## Nb2CSe2 [P-3m1]
r²SCAN+rVV10 results
nearest neighbours (Nb–C): 2.24 Å
nearest neighbours (Nb–Se): 2.62 Å

## triclinic magnesium pyrovanadate, N replacing O, site 2i at 0.29 0.58 0.04
r²SCAN with HSE06 band edges results
remark: further charges may be stable
zero phonon line (electron capture at charge 0): 2.44 eV
relaxation energy (electron capture at charge 0): 1.13 eV
mean phonon energy (electron capture at charge 0): 70 meV
lower bound on the Huang Rhys factor (electron capture at charge 0): 16.1
classical barrier to nonradiative capture (electron capture at charge 0): 0.38 eV
emission peak if radiative (electron capture at charge 0): 1.31 eV

## germanium monosulfide (GeS) [P21/m, No. 11], Al replacing Ge, in the growth that favours it most
r²SCAN+rVV10 with HSE06 band edges results
remark: The perfect crystal gains by a distortion that a defect or a carrier set off in another calculation, so it is probably unstable at 0 K, and these numbers are for the undistorted form
formation energy with Fermi level at valence band top (charge +1): 1.22 eV
formation energy with Fermi level at valence band top (charge 0): 1.32 eV
formation energy with Fermi level at valence band top (charge -1): 1.50 eV

## lanthanum fluoride selenide (LaSeF) [P63/mmc, No. 194], self-trapped hole polaron
DFT-r2SCAN results
remark: no self-trapped carrier was found
trapping energy: 0.00 eV

## YTi0.875V0.125O3 [Pnma], random alloy
r²SCAN+U results
mixing energy: -0.3 meV/atom
interaction parameter: -0.014 eV per shared site
net spin moment: 0.22 μB/atom
density: 5.31 g/cm³
volume above Vegard's law: 0.1 %

## LaAlO3 [R-3c], Co migration by the interstitial mechanism, rhombohedral, charge 0, unpaired electrons: 1
DFT-r2SCAN results
migration barrier (in all three dimensions): 1.40 eV

## polar orthorhombic hafnium oxide [Pca21, No. 29], complex formed by Al replacing Hf and the H interstitial
DFT-HSE06 results
transition level above valence band (+1/0): 0.49 eV
transition level below conduction band (+1/0): 5.60 eV
transition level above valence band (0/-2): 4.48 eV
transition level below conduction band (0/-2): 1.60 eV

## HgxPb1−xTe (x = 0.758) [F-43m, No. 216], configurationally random alloy
r²SCAN+rVV10 results
remark: The cell didn't keep the structure that is given, since its atoms moved up to 2.1 Å from their sites, the atoms of one kind of site moved 0.51 Å together and it was strained by 8%, so its values are those of a distorted form; The semilocal gap was 0.20 eV narrower at other k-points than at the end members' valleys, so the gap is too wide by about that
formation energy: -0.17 eV/atom